Simulation summary

r2SCAN+rVV10 predicts that Fm-3m Au (111) on a Fm-3m K2Te (111) substrate (remark: this method failed a lab check: work of separation) has a work of separation of 0.582 J/m².
r2SCAN+rVV10 gives Cmcm CrB (111) on a P63/mmc Ti2AlC (0001) substrate a work of separation of 5.13 J/m², a shortest distance across of 2.18 Å and a contact potential of 0.325 eV.